1. NiAs-type AlP (P63/mmc), neutral Al-on-P antisite, 72-atom cell: TASK D(E) averaged from about 0.4 eV below to about 0.4 eV above EF 0.105 states/eV per atom